DFT results

| Formula | Symmetry | Method | Depth of the self-trapped electron's level [eV] | Electron self-trapping energy [eV] | Depth of the level of an electron self-trapped on Ti [eV] |
|---|---|---|---|---|---|
| TiGeO₄ | Cmmm | r2SCAN | 0.61 | 0.02 | 0.61 |